Calculated properties

Q: What does r2SCAN+rVV10 give for initially clean amorphous HfO2 after adsorption of 7.5 HCl/nm² (surface unit cell of 1.20 nm²) (remark: a rebuilt layer, which a real surface needn't reach; one patch of a glass that a learned potential made)?
A: The average Bader charge on added Cl atoms coordinated to 2 Hf is -0.70 e and the mean Cl-Hf bond length for added Cl bonded to 2 Hf is 2.641 Å.